DFT results

## tetragonal Zr2GeP3 (P-4m2), lattice parameters set to Zr2GeAs3 values
rSCAN results
calculated band gap: 0.00 eV